{"compound": "neutral C atom interacting with a neutral N atom in vacuum", "system": "lowest electronic state found", "method": "scalar-relativistic r2SCAN", "energy of the second-lowest electron configuration found relative to the lowest at r = 0.05 Å [eV]": 0.78, "energy of the second-lowest electron configuration found relative to the lowest at r = 0.1 Å [eV]": 0.98, "energy of the second-lowest electron configuration found relative to the lowest at r = 0.25 Å [eV]": 0.88, "energy of the second-lowest electron configuration found relative to the lowest at r = 0.3 Å [eV]": 0.73, "energy of the second-lowest electron configuration found relative to the lowest at r = 0.35 Å [eV]": 0.66, "energy of the second-lowest electron configuration found relative to the lowest at r = 0.4 Å [eV]": 0.76}